RPBE//rev-vdW-DF2 predicts that H$_{2}$O* dissociation to OH* and H* on the Ru(0001) surface at a Cp precoverage of 1.9 nm⁻² (1.59 nm² of surface per periodic cell) has a reaction barrier measured from the adsorbed reactant of 0.72 eV and a reverse activation energy relative to the separately adsorbed products of 1.06 eV.